Calculated properties

HSE06 hybrid DFT run on stannite-type Cu₂S₄SnZn finished: unit cell dimension a = 5.434 Å, c-axis lattice parameter = 10.94 Å; vs experiment: a = 5.427, c = 10.848 Å (kesterite, powder, X-ray diffraction)